We ran r²SCAN on Li₇Cu₄Si₄ in P-4m2, tetragonal and found that its density is 3.63 g/cm³, its cohesive energy is 3.24 eV/atom and its states at Fermi level is 0.284 per eV per atom.

Experimentally, NbSi2 (P6222) has a density of 5.7 g/cm³ (X-ray). We ran r2SCAN+rVV10 on C54 NbSi₂ and found that its density is 5.66 g/cm³, its energy above competing phases is 26 meV/atom, its cohesive energy is 6.00 eV/atom and its states at Fermi level is 0.27 per eV per atom.

When Pt₄Hg₂Si in P4/mmm, tetragonal is calculated with r²SCAN, the density is 17.14 g/cm³, the energy above competing phases is 83 meV/atom, the cohesive energy is 4.35 eV/atom and the states at Fermi level is 0.27 per eV per atom.

We ran r2SCAN+rVV10 on CsAg₂AuS₂ in C2/m, monoclinic and found that its density is 5.97 g/cm³, its energy above competing phases is 5 meV/atom and its cohesive energy is 3.36 eV/atom.